First-principles data

* splitting of surface-bound C$_2$H$_5$ into surface-bound CH$_3$ and CH$_2$ on the Si-terminated (210) face of TiSi (b shortest, a longest): r2SCAN+rVV10//rev-vdW-DF2 (remark: the same calculation in rev-vdW-DF2 missed its lab check) E$_a$ from the adsorbed reactant 1.51 eV
* Cd$_3$Y (#225), crystal structure from r2SCAN: r2SCAN + spin-orbit coupling average carrier speed at the Fermi level 9.17 ×10⁵ m/s
* gas-phase dissociative ionization e⁻ + SiF2(OEt) → SiF2 + OEt⁺ (rearranged) + 2 e⁻: r2SCAN-D4//ωB97X-D3(BJ) (remark: not checked against measurements) minimum energy thermochemically required for the reaction at 0 K 9.40 eV
* a-HfO$_2$ (6.7 OH/nm²), reaction O-H* + Hf(NMe2)4 → O-Hf(NMe2)3* + HNMe2 (Hf(NMe2)4 = tetrakis(dimethylamido)hafnium) at a full inhibitor layer of trimethoxy(phenyl)silane (bound by SiPh(OMe)3 + H* → SiC8H11O2* + CH4O; 2.5 per nm²), simulation cell cross-section 1.19 nm²: rev-vdW-DF2//r2SCAN+rVV10 (remark: not checked against measurements; from a constrained structure, not a true saddle; one patch of a glass that a learned potential made) transition-state energy relative to the separated reactants 3.90 eV, transition-state energy relative to the adsorbed state 4.61 eV, inhibitor-induced shift in transition-state energy (inhibited minus uninhibited surface, each at its best site) 5.57 eV
* bare TiN(100), O atom (bonded to H and O; donating an H bond to N) of intact adsorbed H2O2, coverage 0.86 per nm²: PBEsol ΔSCF on r2SCAN+rVV10 geometries (remark: not checked against measurements; at best metastable, as a reacted form is lower) O 1s XPS chemical shift with respect to O bonded to H and O in H$_2$O$_2$ gas, with the work function of the surface before adsorption added -5.89 eV
* Mo(110) (clean surface), ordered monolayer of the alkyne C10H18 (R-C≡CH → RCC* + ½ H2, R = octyl), surface density 4.09 molecules per nm², 2 in each cell: BEEF-vdW on rev-vdW-DF2 geometries (remark: this kind of calculation missed its lab check; such changes were mostly too negative) ΔΦ -0.71 eV
* an isolated pair of neutral Ti and Ta atoms, lowest electronic state found, classical scattering by the repulsive part of the potential, by centre-of-mass energy: scalar-relativistic r2SCAN (remark: not checked against measurements) transport cross-section σ$_{tr}$ at E = 100 eV 3.95 Å², transport cross-section σ$_{tr}$ at E = 300 eV 2.57 Å², transport cross-section σ$_{tr}$ at E = 1000 eV 1.47 Å², transport cross-section σ$_{tr}$ at E = 3000 eV 0.786 Å²
* gas-phase reaction AlMe(NH2)2 → AlMe(NH2) + NH2: a collision-limit estimate on CCSD(T)//PBE0-D3(BJ) (remark: not checked against measurements) maximum possible log10 k∞ at 200 °C, k∞ in s⁻¹ -31.1, maximum possible log10 k∞ at 300 °C, k∞ in s⁻¹ -22.5, maximum possible log10 k∞ at 400 °C, k∞ in s⁻¹ -16.4
* Al$_3$Pd$_2$ (#164), D513 structure, in tension along [0001], other stresses relaxed: DFT-r2SCAN small-strain Young's modulus 244 GPa
* gaseous Ta(NH2), name: amidotantalum: ωB97M-V//ωB97X-D3(BJ) ground-state spin multiplicity (2S + 1) 3
* an adlayer of CN on Al-terminated γ-TiAl(110), 1.37 nm² cell: RPBE//rev-vdW-DF2 (remark: not checked against measurements; the surface itself rearranges) adlayer formation energy per adsorbate at 4.4 nm⁻², from CH$_4$(g), NH$_3$(g) and H$_2$(g) 2.11 eV, adlayer formation energy per adsorbate at 8.8 nm⁻², from CH$_4$(g), NH$_3$(g) and H$_2$(g) 2.22 eV
* Cu (#225), substitutional Nb atom: DFT-r2SCAN (remark: the same calculation in PBEsol missed its lab check) relaxation volume ΔV$_{rel}$ 8.2 Å^3, strain derivative of the formation energy under tensile biaxial strain in the (111) plane -107 meV/%, strain derivative of the defect formation energy under uniaxial tension along [100] -14 meV/%
* OH-terminated α-cristobalite SiO$_2$(101), 4.9 single SiOH/nm², reaction O-Si(OEt)3* + H2O → O-Si(OH)(OEt)2* + EtOH (co-reactant's ligand exchange; following O-H* + Si(OEt)4 → O-Si(OEt)3* + EtOH; the grafted Si is bonded to one O of the surface), periodic surface cell, 1.63 nm²: r2SCAN+rVV10 (remark: this method missed its lab check on barriers; a higher saddle may lie on the way; the saddle covers only part of the step) forward reaction barrier from the adsorbed state 1.24 eV, transition-state energy relative to the separated reactants 0.49 eV, reverse activation energy from the adsorbed products 0.62 eV
* (0001)-oriented β-Si$_3$N$_4$ with surface concentrations of 6.0 × 10¹⁴ NH$_2$/cm² and 6.0 × 10¹⁴ NH/cm², Hf atom (in C9H17HfN2; bonded to 2 N and 5 C, and to N of the surface) of the adsorbed product of the step N-H* + HfCp(NMe2)3 → N-Hf(C5H5)(NMe2)2* + HNMe2, adsorbate coverage of 0.67 per nm²: PBEsol ΔSCF on r2SCAN+rVV10 geometries (remark: not checked against measurements; the product may have lower forms; less sure for a transition metal in a compound) Hf 4f7/2 XPS chemical shift relative to hafnium bonded to 3 N and 5 C in gaseous cyclopentadienyl tris(dimethylamino)hafnium -0.70 eV
* In-Ga-Zn oxide (amorphous, 1:1:2 metal atomic ratio), Ga atom (bonded to 4 O; 2.70 Å from the defect) at an O vacancy holding two H (charge 0; as two H on metals; the missing O was bonded to 1 In, 1 Ga and 2 Zn; nearest metals In at 1.9 Å, Zn at 2.4 Å, Zn at 2.4 Å, Ga at 2.7 Å and Zn at 3.4 Å): DFT-r2SCAN (remark: not checked against measurements; a learned potential made the glass; includes a lasting rearrangement of the glass; with the core hole its sign may differ) initial-state chemical shift of the Ga 1s binding energy from its mean in the defect-free film 0.10 eV, Ga 1s binding energy shift in the initial-state approximation, relative to the same atom without the defect -0.27 eV
* NNb (#187), vacancy-mediated migration of Ru, replacing nitrogen, with a nitrogen-site vacancy as its partner: PBEsol on r2SCAN geometries (remark: not checked against measurements; a lower path may be missing; activation energies built on it missed their lab check) migration energy in the (001) plane 3.24 eV, peak energy of the highest impurity–vacancy exchange step, measured from the most strongly bound impurity–vacancy pair 2.09 eV
* the gas-phase reaction Mo(acac)3 + H2 → MoH(acac)2 + Hacac, acac: acetylacetonato: ωB97M(2)//PBE0-D3(BJ) (remark: not checked against measurements; the saddle lies below the separated products; oxidative addition wasn't searched) enthalpy of activation at 298 K (one step, relative to separated reactants) 143.5 kJ/mol
* gaseous Sn(NMe2)⁻, triplet, anion of: (dimethylamido)tin: ωB97X-D3(BJ) ZPVE 2.176 eV
* gaseous ZnH(SiMe3)⁻, doublet, anion of: hydrido(trimethylsilyl)zinc: ωB97X-D3(BJ) (remark: the ion is at best metastable) ZPVE 3.140 eV
* gaseous TiMe2, name: dimethyltitanium: binary-encounter-Bethe (BEB) theory on Hartree-Fock orbitals with an ωB97M-V threshold (remark: not checked against measurements; Hartree-Fock's electronic state may differ from DFT's) peak electron-impact TICS 10.8 Å², electron ionization (EI) cross-section peak energy 68 eV
* RhCl(CO)$_2$* + O* → RhCl(CO)* + CO$_2$* over Rh(111) at an O precoverage of 6.0 per nm², cell cross-section 1.01 nm^2: rev-vdW-DF2 (remark: the layer rearranges into a higher form than its reference, and a lower one may exist; the barrier may be too low, as DFT didn't follow the whole path) d(Rh–C) at the transition state for the bond being cleaved 2.09 Å, C···O distance in the TS geometry (bond making) 1.71 Å, abs(ν$_{imag}$) at the TS, rigid slab 365 cm^-1, Bader charge on the adsorbate in the transition state (net) -0.68 e, zero-point energy contribution to the forward activation barrier -0.06 eV
* (2×1)-reconstructed Si$_{0.5}$Ge$_{0.5}$(100) surface with each dimer atom capped by a single hydrogen atom, reaction Si-H* + AlMe3 → Si-AlMe2* + CH4 (ligand exchange on a hydrogen-ended surface), periodic surface cell, 1.22 nm²: transition-state theory on r2SCAN+rVV10 (remark: not checked against measurements; one random arrangement of the alloy) log10 of the rate constant in s⁻¹ from the adsorbed state at 300 °C 4.6, log10 of the rate constant in s⁻¹ from the adsorbed state at 400 °C 5.8
* gaseous InF2(OH), name: difluoro(hydroxo)indium: PBE0-D3(BJ)//ωB97X-D3(BJ) (remark: not checked against measurements) vertical ionization potential 12.16 eV, ionization energy (adiabatic) 11.06 eV, electron affinity at the fixed neutral geometry 1.11 eV, electron affinity E(optimized neutral) − E(optimized anion) 2.07 eV, E(neutral) − E(anion) at the anion's equilibrium geometry 3.15 eV
* gaseous SbO, name: antimony monoxide: binary-encounter-Bethe (BEB) theory on Hartree-Fock orbitals with an ωB97M-V threshold (remark: not checked against measurements) total ionization cross section at an incident electron energy of 10 eV 0.342 Å², total ionization cross section at an incident electron energy of 12 eV 0.865 Å², total ionization cross section at an incident electron energy of 15 eV 1.67 Å², total ionization cross section at an incident electron energy of 20 eV 2.91 Å², total ionization cross section at an incident electron energy of 30 eV 4.50 Å², total ionization cross section at an incident electron energy of 50 eV 5.53 Å²